First-principles data

According to DFT-r2SCAN, beryllium at the lithium position in LiB6C (Amm2) (1 in 8) has a substitution energy of 2.60 eV.
According to DFT-HSE06, Ti2VC(11-20) surface (P63/mmc) (4.4 Å film) (remark: doubtful: it includes the strain energy of another functional's geometry) has a surface energy of 2.30 J/m2.
According to DFT-HSE06, Ba5Zn4Ga(1 1 0) surface (P4/mmm) (11.3 Å film) has a theoretical band gap of 0.00 eV.
At the DFT-PBEsol level, the (100) surface of Pb3Sn2SeTe4 (I4/mmm) (8.9 Å film) shows an electron affinity of 4.11 eV.
At the DFT (LDA) level, a neutral missing potassium atom in KCaAs (P4/nmm) (24-atom cell, from the pure elements) (remark: doubtful: it includes the strain energy of another functional's geometry) shows a formation energy of 2.29 eV.
According to DFT-PBEsol, germanium at the arsenic position in Sr2Ru2As2N (C2/m) (1 in 8) has a density of states within about 0.4 eV of the Fermi level of 0.487 states/eV per atom.
At the rMS-RPBEl level, a neutral O interstitial in CaY2In9 (P4/mmm) (24-atom cell) shows a density of states within about 0.4 eV of the Fermi level of 0.411 states/eV per atom.
According to BEEF-vdW, TaNb4Si3(1 0 0) surface (I4/mcm) (10.0 Å film) (remark: doubtful: it includes the strain energy of another functional's geometry) has a surface energy of 2.68 J/m2.
According to DFT-r2SCAN, chlorine at the oxygen position (next to 1 Ru) in Ba3CaRu2O9 (P63/mmc) (1 in 18) (remark: not the ground state; doubtful: the moment doesn't fit the electron count, so bands are partly filled on this k-mesh) has a net spin moment of the cell of 7.198 μB and a largest spin moment on one atom of 1.476 μB.
According to DFT-r2SCAN, iron at the titanium position in Ti2Rh (I4/mmm) (1 in 18) has a lattice constant a of 3.040 Å, a lattice constant c of 9.795 Å, a mean distance from the doped site to its 14 nearest neighbours of 2.880 Å and a change in volume per atom of -0.793 %.
According to HSEsol, ordered CoGa0.8Al0.2(1 1 0) surface (P4/mmm) (8.0 Å film) has a density of states within about 0.2 eV of the Fermi level of 0.384 states/eV per atom.
At the rev-vdW-DF2 level, a neutral S-on-C antisite (next to 6 Zr) in HfZrCS (P-3m1) (32-atom cell) shows a density of states within about 0.4 eV of the Fermi level of 0.276 states/eV per atom.